Computed values

1. ordered K1.5Li0.5O (Pn-3m): r2SCAN E_f -1.15 eV/atom
2. gallium monosulfide, isolated sheet, +4.8% in-plane biaxial strain: HSEsol electron affinity 4.50 eV
3. PdPtTe4 (P21/c): r2SCAN shortest Te–neighbor distance in the first coordination shell 2.727 Å, largest Te–ligand distance in the first coordination shell 3.062 Å
4. InTlP2 (R3m): PBEsol E_f 0.01 eV/atom
5. cesium strontium chloride (P1): PET-OMat-S (machine-learned potential) (remark: doubtful) volume per atom 37.6 A^3/atom
6. Pt2Ni2GeSi3 (Pm), +0.5% uniaxial strain along [010]: r2SCAN density of electronic states g(E) within roughly 0.2 eV on either side of the Fermi level 0.220 states/eV per atom
7. Na2H2SbCl (Pm): HSE06@PBE theoretical band gap 1.21 eV
8. Cr3Fe3Ge2 (P-6m2): PBEsol total magnetic moment per atom 0.71 Bohr magnetons per atom
9. ordered GaSe0.25S0.75 (P3m1): optB88-vdW (remark: doubtful: it includes the strain energy of another functional's geometry) E_f -0.73 eV/atom
10. wurtzite H4NF: PBEsol CBM effective mass 0.55 m₀
11. ordered InGa0.5Al0.5Se3 (Cm): PBEsol volume per atom 24.0 A^3/atom
12. SrPbZrHfO6 (Pm): SevenNet-l3i5 (machine-learned potential) minimum optical phonon frequency ω_min at the Γ point (imaginary modes negative) 51.70 cm⁻¹